compound, space group, method, result
PdNiInSn, #99, SevenNet-0 (machine-learned potential), energy of formation -0.21 eV per atom
ScInSi2, #164, PBEsol, volume 19.3 Å³ per atom